Calculated properties

formula & symmetry & case & functional & remark & result \\
\hline
molybdenum monophosphide & P6̄m2 & freestanding 1.11-nm-thick (0001)-oriented thin film, 7 atomic layers thick, Mo-terminated top and bottom, top side covered with 5.5 ordered Cl adatoms per nm², current in the [11̄00] direction at 300 K & RPBE on rescaled r2SCAN geometries & not checked against measurements; the adsorbed atoms are so close that they probably repel and overlap & ballistic conductance per width (Fermi level shifted by -0.2 eV) 10.2 G₀/nm; ballistic conductance per width (Fermi level shifted by -0.1 eV) 10.3 G₀/nm; ballistic conductance per width (Fermi level shifted by +0.1 eV) 8.36 G₀/nm; ballistic conductance per width (Fermi level shifted by +0.2 eV) 8.41 G₀/nm \\
RuAl & Pm-3m & Zr migration by the vacancy mechanism, on Al's site, paired with a vacancy of Al & DFT (r2SCAN) & not checked against measurements; a structure wasn't relaxed in its final electronic state; the vacancy wasn't relaxed in its final electronic state; in the lowest pair an atom of Ru has filled the Al vacancy and left its own site empty & solute-vacancy binding energy (positive if they attract) 0.11 eV \\
polar orthorhombic hafnium(IV) oxide & Pca2₁ & native O interstitial paired with a native O interstitial (Oᵢ–Oᵢ), C1-symmetric defect at the 3-fold O site, q = 0 & PBEsol at r2SCAN's lattice & - & bond length O-O (the shortest at the defect) 1.455 Å; bond length O-O (the 2nd shortest at the defect) 1.460 Å \\
the gas-phase dissociative ionization e⁻ + GaMe(OSiMe3) → Ga(OSiMe3)⁺ + CH3 + 2 e⁻ & - & - & CCSD(T)//ωB97X-D3(BJ) & not checked against measurements & thermochemical threshold energy at 0 K 9.69 eV \\
aqueous conversion of [Ca(C4H4O6)(OH)(H2O)4]⁻ (distorted octahedral, singlet, ligand bound by 1 carboxyl O, protonated at alcohol O ×2) to [Ca(C4H3O6)(H2O)5]⁻ (pentagonal bipyramidal, singlet, ligand bound by 1 alcohol O and 1 carboxyl O, protonated at alcohol O) & - & balanced by liquid water; ligand, in any protonation state: L-tartrate & ωB97M-V/SMD//B3LYP-D4 with no outer waters & not checked against measurements & standard Gibbs energy change at 25 °C 8.0 kJ/mol \\
bare Ir(111) & - & O atom (bonded to C and Ti) of intact adsorbed Ti(OMe)4, coverage 0.98 per nm² & PBEsol ΔSCF on r2SCAN+rVV10 geometries & not checked against measurements & core-level O 1s binding-energy shift (relative to O bonded to C and Ti in gaseous Ti(OMe)4, after adding the adsorbate-free surface's work function) -0.37 eV \\
a Ge dangling bond (backed by two Si and one Ge) near the interface of SiO2 on relaxed Si0.5Ge0.5(001) & - & 0.6 Å into the Si0.5Ge0.5 from interface 2 & hybrid DFT (HSE06) & one site in one model; this method failed its lab check on Si and SiC & transition level above valence band of Si0.5Ge0.5 (0/-1) 0.48 eV \\
conversion of adsorbed C₆H₆ to adsorbed CHCHCHCHCHCH on Rh(100) & - & - & r2SCAN+rVV10//rev-vdW-DF2 & not checked against measurements & reaction energy (each species adsorbed separately) 0.73 eV \\
outward C diffusion at the (111) surface of ferromagnetic Ni & - & initial state: most stable subsurface site down to 2.15 Å, final state: most stable surface site, 2.1 C atoms nm⁻² & r2SCAN+rVV10 on rescaled rev-vdW-DF2 geometries & the same calculation in rev-vdW-DF2 missed its lab check & overall barrier (without zero-point energy) 1.25 eV \\
Sc-doped monoclinic Hf₀.₅Zr₀.₅O₂ (P21/c) with Sc on 12.5% of cation sites and charge-compensating vacancies on 3.12% of O sites & - & in-plane cell vectors of the polar phase's (001) plane scaled by -2% biaxial strain, own orientation of lowest energy, one special quasi-random Hf₁₄Zr₁₄Sc₄O₆₂ cell & DFT (LDA) & not checked against measurements; the polar phase is strongly distorted & energy relative to the polar Pca21 film -6.7 meV per formula unit \\
clean Cu(100) surface & - & Si atom (in ClH2Si; bonded to 2 H and Cl, and to 2 Cu of the surface) of reacted SiH2Cl2 (split into ClH2Si (on Cu) and Cl (on Cu)), surface coverage 0.99 nm⁻² & PBEsol ΔSCF on r2SCAN+rVV10 geometries & its lab check passed, but had no case like this; other products may be lower & core-level Si 2p3/2 binding energy (from the Fermi level, calibrated to one measured line) 100.42 eV \\
N₂O on Mo(110) with 8.9 preadsorbed Cl atoms per nm² & - & surface cell area 1.12 nm² & RPBE//rev-vdW-DF2 & a rough estimate, and no saddle & energy to press the molecule through the layer, relative to the gas 1.31 eV \\
gaseous Pt(CO)3(NH3) & - & name: amminetricarbonylplatinum & binary-encounter-Bethe (BEB) theory on Hartree-Fock orbitals with an ωB97M-V threshold & not checked against measurements & electron-impact ionization rate coefficient (Maxwellian electrons, kT = 2 eV) 5.6e-16 m³/s; electron-impact ionization rate coefficient (Maxwellian electrons, kT = 3 eV) 3.7e-15 m³/s \\
monolayer SnGeSeTe in the SnS structure (Ge, Se above, Sn, Te below) & - & with no polar displacement, on the polar form's lattice & DFT (PBEsol) & not checked against measurements; the gap closes away from the polar form, so it's sensitive to the k-mesh & energy relative to the polar form 183.54 meV per 4-atom cell \\
cleavage of the In–N bond by aqueous HF₂⁻ in the In(OH)₂(H₂O)-NHIn(OH)₂(H₂O) cluster model of InN & - & 3 extra explicit H2O, [etchant] = 1 M, incoming ligand coordinates to the metal first & r2SCAN-D4/SMD//B3LYP-D4 & this method missed its lab check; includes the metal's uptake of water; the metal may hold too few waters; forms with a further bridge, which can be much lower, were left out & Gibbs energy of the product complex relative to the separated reactants (25 °C) -89.3 kJ/mol \\
Ge dangling bond back-bonded to three O atoms near the GeO₂/Ge(110) interface & - & a-GeO₂, 2.0 Å from interface 2, EF at Ge VBM, chemical potential from the H₂ molecule & hybrid DFT (HSE06) & one site in one model; not checked against measurements & formation energy from the H-passivated site (charge +1) 1.19 eV; formation energy from the H-passivated site (charge 0) 1.16 eV; formation energy from the H-passivated site (charge -1) 1.74 eV \\
CH3 adsorbed on Al/Ni-terminated NiAl(110) precovered with 3.2 CH2CHCH2 per nm² & - & 0.94 nm² cell & RPBE//rev-vdW-DF2 & the same calculation in rev-vdW-DF2 missed its lab check on clean surfaces & adsorption energy (negative if bound) -1.03 eV; change in adsorption energy from the clean surface (positive if weaker) 0.09 eV \\
α-cristobalite SiO2(101) with 4.9 single silanols per nm² & - & band of the O-H stretch of hydrogen-bonded OH bonded to Si (one mode per cell) at the reacting site after the step Hf-O-H* + Ti(OMe)4 → Hf-O-Ti(OMe)3* + MeOH (earlier: HfCl4 binds at O-H and loses Cl as HCl, then H2O replaces the grafted group's Cl with OH, releasing HCl (three times)), 1.6 nm² cell & DFT (PBEsol) & not checked against measurements; the product may have lower forms & infrared intensity (per cell, field normal to the surface) 440 km/mol \\
aqueous Si-Br bond breaking on post-halogen-etch Si (Si(SiH₃)₃-Br cluster) with HF as the attacking species & - & 4 added explicit waters, c(etchant) = 1 mol/L, along the associative path & LC-ωPBE-D3(BJ)/SMD//B3LYP-D4 & this method missed its lab check; the change with temperature is unreliable; rough, as its top isn't a saddle & log10 of the Eyring rate per bond in s⁻¹ (80 °C, 1 mol/L of etchant) 6.6 \\
amorphous multicomponent oxide with In, Ga and Zn cations in a mole ratio of 2:1:1 & - & In atom (with a share of the trapped electrons; neighbours O at 2.19, 2.20 and 2.26 Å; nearest metal Zn at 2.61 Å; 2.71 Å from the defect) at interstitial H (charge -1; as a hydroxyl; nearest metals Ga at 2.4 Å, In at 2.5 Å, Ga at 2.7 Å, Zn at 2.7 Å and In at 2.7 Å) & HSE06 on r2SCAN geometries & such values missed their lab check, which had only other elements; a learned potential made the glass; metals trap two of the electrons, and in HSE06 such forms are almost never as stable as charge +1; includes a lasting rearrangement of the glass & quadrupole coupling C_Q of ¹¹⁵In -378 MHz; field-gradient asymmetry η 0.16 \\
ligand-cation channel of electron-impact ionization of MoF₅(hmds) vapor, giving rearranged hmds⁺, neutral MoF₅ and 2 e⁻ & - & hmds: bis(trimethylsilyl)amido & B2GP-PLYP-D3(BJ)//ωB97X-D3(BJ) & not checked against measurements & thermochemical threshold energy at 0 K 8.42 eV \\
N solute atom at the [001] symmetric tilt Σ5 (310) grain boundary in face-centred cubic Au & - & segregation site: most compressed Au, boundary area per solute atom = 0.54 nm² & DFT (r2SCAN) & this method missed its lab check; the solute relaxes over 1 Å off that site & segregation energy from an interstitial site in bulk Au (negative if bound) -0.13 eV \\
ZnO (wurtzite), Na content 16.7% and Ga content 16.7% of cation sites & - & unstressed, one Zn₃₂Na₈Ga₈O₄₈ SQS, uniform polarity inversion across the flat-layer hexagonal state & DFT (r2SCAN) & not checked against measurements & switching barrier 74.2 meV per formula unit; energy of the reversed state relative to the start, with the dopants left in place -4.0 meV per formula unit; spontaneous polarization (half the charge switched along c) 81.7 μC/cm² \\
the reaction CH3C(O)CC(CH3)O* → CH3CCC(CH3)O* + O* on Co/Si-terminated CoSi2(110) & - & - & harmonic transition-state theory on rev-vdW-DF2 & this method missed its lab check on barriers; the surface itself rearranges & log10 of the forward rate constant in s⁻¹ (200 °C) 7.4; log10 of the forward rate constant in s⁻¹ (300 °C) 8.4; log10 of the forward rate constant in s⁻¹ (400 °C) 9.2 \\